First-principles data

Re3N (space group P-6m2), r2SCAN structure
functional: DFT-PBEsol
ballistic-limit conductance per cross-sectional area, current crossing the (0001) plane: 0.995 ×10¹⁵ S/m²
ballistic-limit conductance per cross-sectional area, current crossing the (10-10) plane: 0.732 ×10¹⁵ S/m²
ballistic-limit conductance per cross-sectional area, current crossing the (11-20) plane: 0.742 ×10¹⁵ S/m²
ballistic-limit conductance per cross-sectional area, current crossing the (10-11) plane: 0.823 ×10¹⁵ S/m²

Sc3Rh5B2 (space group P4/mbm, No. 127), after r2SCAN structural relaxation
functional: LAK
ballistic-limit conductance per cross-sectional area, current crossing the (001) plane: 0.549 ×10¹⁵ S/m²
ballistic-limit conductance per cross-sectional area, current crossing the (100) plane: 0.275 ×10¹⁵ S/m²
ballistic-limit conductance per cross-sectional area, current crossing the (110) plane: 0.248 ×10¹⁵ S/m²
ballistic-limit conductance per cross-sectional area, current crossing the (101) plane: 0.538 ×10¹⁵ S/m²
ballistic-limit conductance per cross-sectional area, current crossing the (111) plane: 0.528 ×10¹⁵ S/m²

PtSbS (space group P2_13, No. 198), after r2SCAN structural relaxation
functional: DFT-PBEsol
ballistic-limit conductance per cross-sectional area, current crossing the (001) plane: 0.302 ×10¹⁵ S/m²
ballistic-limit conductance per cross-sectional area, current crossing the (110) plane: 0.301 ×10¹⁵ S/m²
ballistic-limit conductance per cross-sectional area, current crossing the (111) plane: 0.309 ×10¹⁵ S/m²

LuAu2 (space group I4/mmm, No. 139), after r2SCAN structural relaxation
functional: LAK
ballistic-limit conductance per cross-sectional area, current crossing the (001) plane: 0.511 ×10¹⁵ S/m²
ballistic-limit conductance per cross-sectional area, current crossing the (100) plane: 0.447 ×10¹⁵ S/m²
ballistic-limit conductance per cross-sectional area, current crossing the (110) plane: 0.476 ×10¹⁵ S/m²
ballistic-limit conductance per cross-sectional area, current crossing the (101) plane: 0.477 ×10¹⁵ S/m²
ballistic-limit conductance per cross-sectional area, current crossing the (111) plane: 0.478 ×10¹⁵ S/m²

RhGa3 (space group Cmcm, No. 63), at the r2SCAN equilibrium geometry, lattice constants ordered a < c < b
functional: LAK
ballistic-limit conductance per cross-sectional area, current crossing the (001) plane: 0.484 ×10¹⁵ S/m²
ballistic-limit conductance per cross-sectional area, current crossing the (100) plane: 0.369 ×10¹⁵ S/m²
ballistic-limit conductance per cross-sectional area, current crossing the (010) plane: 0.481 ×10¹⁵ S/m²
ballistic-limit conductance per cross-sectional area, current crossing the (110) plane: 0.405 ×10¹⁵ S/m²
ballistic-limit conductance per cross-sectional area, current crossing the (101) plane: 0.398 ×10¹⁵ S/m²
ballistic-limit conductance per cross-sectional area, current crossing the (011) plane: 0.470 ×10¹⁵ S/m²

L12 Zr3In, after r2SCAN structural relaxation
functional: r²SCAN+SOC
ballistic-limit conductance per cross-sectional area, current crossing the (001) plane: 0.502 ×10¹⁵ S/m²
ballistic-limit conductance per cross-sectional area, current crossing the (110) plane: 0.508 ×10¹⁵ S/m²
ballistic-limit conductance per cross-sectional area, current crossing the (111) plane: 0.490 ×10¹⁵ S/m²

ScBe5 (space group P6/mmm, No. 191), after r2SCAN structural relaxation
functional: LAK
ballistic-limit conductance per cross-sectional area, current crossing the (0001) plane: 0.581 ×10¹⁵ S/m²
ballistic-limit conductance per cross-sectional area, current crossing the (10-10) plane: 0.595 ×10¹⁵ S/m²
ballistic-limit conductance per cross-sectional area, current crossing the (11-20) plane: 0.618 ×10¹⁵ S/m²
ballistic-limit conductance per cross-sectional area, current crossing the (10-11) plane: 0.652 ×10¹⁵ S/m²

WCoB (space group Pnma, No. 62), DFT-r2SCAN optimised structure, b_0 < a_0 < c_0
functional: r²SCAN+SOC
ballistic-limit conductance per cross-sectional area, current crossing the (001) plane: 0.146 ×10¹⁵ S/m²
ballistic-limit conductance per cross-sectional area, current crossing the (100) plane: 0.154 ×10¹⁵ S/m²
ballistic-limit conductance per cross-sectional area, current crossing the (010) plane: 0.228 ×10¹⁵ S/m²
ballistic-limit conductance per cross-sectional area, current crossing the (110) plane: 0.212 ×10¹⁵ S/m²
ballistic-limit conductance per cross-sectional area, current crossing the (101) plane: 0.158 ×10¹⁵ S/m²
ballistic-limit conductance per cross-sectional area, current crossing the (011) plane: 0.220 ×10¹⁵ S/m²

NiPdSi (space group P-62m), r2SCAN structure
functional: DFT (r2SCAN)
ballistic-limit conductance per cross-sectional area, current crossing the (0001) plane: 0.448 ×10¹⁵ S/m²
ballistic-limit conductance per cross-sectional area, current crossing the (10-10) plane: 0.359 ×10¹⁵ S/m²
ballistic-limit conductance per cross-sectional area, current crossing the (11-20) plane: 0.366 ×10¹⁵ S/m²
ballistic-limit conductance per cross-sectional area, current crossing the (10-11) plane: 0.416 ×10¹⁵ S/m²

NaAuSn (space group Pnma, No. 62), DFT-r2SCAN optimised structure, b_0 < a_0 < c_0
functional: LAK
ballistic-limit conductance per cross-sectional area, current crossing the (111) plane: 0.312 ×10¹⁵ S/m²

NbIr3 (space group Pm-3m), r2SCAN structure
functional: LAK
ballistic-limit conductance per cross-sectional area, current crossing the (001) plane: 0.573 ×10¹⁵ S/m²
ballistic-limit conductance per cross-sectional area, current crossing the (110) plane: 0.541 ×10¹⁵ S/m²
ballistic-limit conductance per cross-sectional area, current crossing the (111) plane: 0.554 ×10¹⁵ S/m²

Zr5Pb3 (space group P6_3/mcm, No. 193), after r2SCAN structural relaxation
functional: DFT (r2SCAN)
ballistic-limit conductance per cross-sectional area, current crossing the (0001) plane: 0.324 ×10¹⁵ S/m²
ballistic-limit conductance per cross-sectional area, current crossing the (10-10) plane: 0.208 ×10¹⁵ S/m²
ballistic-limit conductance per cross-sectional area, current crossing the (11-20) plane: 0.212 ×10¹⁵ S/m²
ballistic-limit conductance per cross-sectional area, current crossing the (10-11) plane: 0.294 ×10¹⁵ S/m²

Sc2Ru12P7 (space group P-6), r2SCAN structure
functional: hybrid DFT (HSE06)
ballistic-limit conductance per cross-sectional area, current crossing the (0001) plane: 0.376 ×10¹⁵ S/m²
ballistic-limit conductance per cross-sectional area, current crossing the (10-10) plane: 0.159 ×10¹⁵ S/m²
ballistic-limit conductance per cross-sectional area, current crossing the (11-20) plane: 0.158 ×10¹⁵ S/m²
ballistic-limit conductance per cross-sectional area, current crossing the (10-11) plane: 0.347 ×10¹⁵ S/m²

D022 Al3Hf (space group I4/mmm), r2SCAN structure
functional: DFT (r2SCAN)
ballistic-limit conductance per cross-sectional area, current crossing the (001) plane: 0.471 ×10¹⁵ S/m²
ballistic-limit conductance per cross-sectional area, current crossing the (100) plane: 0.520 ×10¹⁵ S/m²
ballistic-limit conductance per cross-sectional area, current crossing the (110) plane: 0.465 ×10¹⁵ S/m²
ballistic-limit conductance per cross-sectional area, current crossing the (101) plane: 0.515 ×10¹⁵ S/m²
ballistic-limit conductance per cross-sectional area, current crossing the (111) plane: 0.473 ×10¹⁵ S/m²

YRhB4 (space group Pbam), r2SCAN structure, axes c < a < b
functional: LAK
ballistic-limit conductance per cross-sectional area, current crossing the (001) plane: 0.229 ×10¹⁵ S/m²
ballistic-limit conductance per cross-sectional area, current crossing the (100) plane: 0.304 ×10¹⁵ S/m²
ballistic-limit conductance per cross-sectional area, current crossing the (010) plane: 0.325 ×10¹⁵ S/m²
ballistic-limit conductance per cross-sectional area, current crossing the (110) plane: 0.316 ×10¹⁵ S/m²
ballistic-limit conductance per cross-sectional area, current crossing the (101) plane: 0.253 ×10¹⁵ S/m²
ballistic-limit conductance per cross-sectional area, current crossing the (011) plane: 0.242 ×10¹⁵ S/m²

MoPt2-type WPt2, r2SCAN-relaxed structure, a < b < c
functional: LAK
ballistic-limit conductance per cross-sectional area, current crossing the (001) plane: 0.487 ×10¹⁵ S/m²
ballistic-limit conductance per cross-sectional area, current crossing the (100) plane: 1.19 ×10¹⁵ S/m²
ballistic-limit conductance per cross-sectional area, current crossing the (010) plane: 0.729 ×10¹⁵ S/m²
ballistic-limit conductance per cross-sectional area, current crossing the (110) plane: 1.04 ×10¹⁵ S/m²
ballistic-limit conductance per cross-sectional area, current crossing the (101) plane: 1.14 ×10¹⁵ S/m²
ballistic-limit conductance per cross-sectional area, current crossing the (011) plane: 0.689 ×10¹⁵ S/m²